monoclinic SbAsTe3 (P21/m); optB88-vdW; mean electron effective mass 0.10 m_e
Li2SnSTe2 (P3m1); GGA-PBEsol; formation energy -0.58 eV/atom
orthorhombic Sr2PdPt5Al4 intermetallic (Cmmm); r²SCAN (remark: without LO-TO splitting); highest zone-center phonon frequency 399 cm-1
tetragonal ScMnC2 (scandium manganese carbide) (P4/nmm); GGA-PBEsol; density 5.118 g/cm³; mean distance to the nearest neighbour 1.768 Å; lattice constant a 3.288 Å; lattice constant c 7.438 Å; mean distance from the Mn site to its 4 nearest neighbours 2.056 Å
PuRh3 (Pm-3m); GGA-PBEsol; calculated band gap 0.00 eV; vs experiment: band gap 0 eV (AuCu3 type, metallic, no gap)
IrNiCu2Ag3 (Cm); HSE; density of states within about 0.2 eV of the Fermi level 0.383 states/eV per atom
triclinic Ti4NbW3Cu4 intermetallic (P-1), at 10 GPa; HSE; calculated band gap 0.00 eV
monoclinic Mg3WN4 (magnesium tungsten nitride) (C2/m), +1% biaxial strain in the (001) plane, other dimensions held; mTASK; mean electron effective mass 1.38 m_e